## monoclinic Mn2Sn3O8(110) surface (space group No. 12), top layer O, then O and Mn, from the bulk band edges
HSE06 hybrid DFT results
E_vac − E_VBM: 6.82 eV

## monoclinic magnesium germanium nitride (space group No. 8), germanium-site aluminum, Wyckoff site 2a, x = 0.75, y = 0, z = 0.27
r2SCAN with HSE06 band edges results
remark: further charges may be stable
number of unpaired electrons (q = 0): 1
number of unpaired electrons (q = -1): 0.00

## pyrophyllite dehydroxylate (Al2Si4O11), oxygen-site nitrogen, Wyck. 2i, x/a = 0.4, y/b = 0.18, z/c = 0.63
r2SCAN+rVV10 with HSE06 band edges results
free-to-bound emission linewidth at 300 K (electron capture in charge state 0): 0.90 eV

## Cu3Au-type HfRh3(100) surface, top layer 2 Rh, then HfRh
r2SCAN meta-GGA results
vacuum work function: 4.71 eV

## A-type yttrium sesquioxide, yttrium-site zirconium, growth conditions giving the lowest defect formation energy
r2SCAN with HSE06 band edges results
formation energy in the +1 charge state with the Fermi level at the valence band maximum: -3.50 eV
formation energy in the -1 charge state with the Fermi level at the valence band maximum: 6.74 eV

## rhombohedral Ti2In2N(10-11) surface (space group No. 166), top layer half a plane of N, then Ti
r2SCAN meta-GGA results
mean in-plane tensile surface stress: 0.6 N/m

## SbTeSe3 (space group P21/m), (001) surface, ending in half a plane of Se over Se and Sb and, on the other side, ending in half a plane of Se over Te
r2SCAN+rVV10 results
tensile surface stress averaged over both faces and all in-plane directions: -0.2 N/m

## orthorhombic plumbous oxide (space group No. 64)
HSE06 hybrid DFT results
computed Eg (monolayer): 3.48 eV

## InSbSe3 (space group Pnma), (102) surface, ending in Se over InSbSe
r2SCAN+rVV10 results
displacement of surface selenium atoms away from the middle of the slab: -0.10 Å

## chalcopyrite magnesium silicon arsenide (space group No. 122), silicon-site phosphorus
r2SCAN with HSE06 band edges results
remark: further charges may be stable
ZPL for capture of a valence-band hole (initial charge state -1): 1.43 eV
reorganisation energy λ for hole capture by a centre of charge -1: 1.06 eV
mean energy of the phonons coupled to hole capture by a centre of charge -1: 11 meV
lower bound to the Huang-Rhys S factor for hole capture at a centre in charge state -1: 94.6
classical hole capture barrier (q = -1): 0.03 eV

## monoclinic barium indium oxide(001) surface (space group No. 15), top layer half a plane of BaO2, then In, from the bulk band edges
HSE06 hybrid DFT results
EA: 3.71 eV

## monoclinic Zn3Se2S (space group No. 9), selenium on the zinc site, 4a site (0.0, 0.24, 0.51), most favorable growth conditions for the defect
r2SCAN with HSE06 band edges results
remark: further charges may be stable
midgap formation energy: 2.06 eV

## zincblende gallium monoarsenide, Si_i migration, q=0
r2SCAN meta-GGA results
migration barrier for 3D percolation: 0.75 eV

## monoclinic SrTeSe2 (space group No. 6), selenium-site bromine, direct coordinates 0.51 0.25 0.14, Wyckoff symbol 2c
DD-RSH-CAM results
(+/0) thermodynamic transition level above the valence band edge: 0.97 eV
donor ionization energy (+/0): 0.00 eV

## Zn3In2Se6 (space group R3), In vacancy, site 3a at 0 0 0.5, in the growth that favours it most
r2SCAN+rVV10 with HSE06 band edges results
remark: further charges may be stable
formation energy in the -3 charge state with the Fermi level at the valence band maximum: 5.72 eV

## CuPt-ordered InAs0.5P0.5
r2SCAN+rVV10 results
E_form: -0.35 eV/atom